DFT results

[detailed balance with unit sticking on RPBE//rev-vdW-DF2] CH3 on the (111) surface of copper (remark: the same calculation in rev-vdW-DF2 missed its lab check on binding energies): log10 of the desorption rate constant in s⁻¹ at 200 °C = 5.9, log10 of the desorption rate constant in s⁻¹ at 300 °C = 7.7, log10 of the desorption rate constant in s⁻¹ at 400 °C = 8.9